DFT results

## berlinite AlPO4 [P3_121, trigonal], -1% (0001) biaxial strain
HSE06@PBE results
calculated lowest direct band-gap energy E_dir: 7.500 eV

## TlIr2Ge2 [P-3m1, trigonal]
GGA-PBEsol results
V/N: 18.0 Å³/atom

## Co3IrGeSi3 [Pm, monoclinic]
GGA-PBE results
remark: doubtful: it includes the strain energy of another functional's geometry
formation energy from the elements: -0.44 eV atom⁻¹

## SiGe [P3m1, trigonal], ε_[0001] = +1%, uniaxial
HSE results
calculated lowest direct band-gap energy E_dir: 1.578 eV

## TiSnBa2O6 [Amm2, orthorhombic]
LAK results
calculated lowest direct band-gap energy E_dir: 3.525 eV

## Nb2Pd3Te8 [Pbam, orthorhombic]
GGA-PBE results
min. optical phonon freq. at Γ (imag. as negative): 10.34 cm⁻¹

## GeSc2Se2Te2 [R-3m], at 3 GPa
PBE+D3(BJ) results
V/N: 24.8 Å³/atom

## thenardite (Na2SO4) [Fddd], -1.5% biaxial strain in the (001) plane
HSE06@PBE results
calculated VBM–CBM gap: 7.28 eV

## CdO [Fm-3m, cubic]
PBE+U results
VRH shear modulus G: 52.10 GPa
polycrystalline Young's modulus (Hill): 138.1 GPa
polycrystalline Poisson's ratio ν (Hill average): 0.325
isotropic aggregate V_P: 5.076 km/s
shear sound speed (polycrystalline): 2.583 km/s
elastic-constant Debye temperature T_D: 360.6 K
measured: Debye temperature 415 K (cubic)

## Zn2MgO3 [P3m1, trigonal]
GGA-PBEsol results
remark: doubtful
static ε_r: 8.4

## AlIn2SbAs2 [Imm2, orthorhombic]
HSE results
calculated VBM–CBM gap: 1.00 eV

## Ge4C [C2/m, monoclinic]
GGA-PBEsol results
DOS near E_F (about ±0.2 eV): 0.073 states/eV per atom